DFT results

When M'-YTaO4 (P2/c, No. 13) is calculated with DFT (r2SCAN), the cohesive energy is 7.44 eV per atom.

We ran PET-MAD (a learned potential that was trained on r2SCAN), at its own relaxed structure and not DFT's on tetragonal Hf3Si2 (P4/mbm, No. 127) and found that its volume is 17.9 Å³ per atom.

Experiment gives InSb (F-43m) a formation enthalpy of -0.158 eV/atom (cubic, 298 K). When InSb-I (after r2SCAN+rVV10 structural relaxation) is calculated with RPA, the formation energy is -0.16 eV per atom.

We ran optB88-vdW on ulexite (NaCaB5O6(OH)6·5H2O) and found that its isotropic shear modulus is 19.6 GPa, its isotropic Young's modulus is 50.9 GPa, its isotropic Poisson's ratio is 0.298, its elastic constant C11 is 83.9 GPa, its elastic constant C12 is 20.7 GPa and its elastic constant C13 is 23.2 GPa.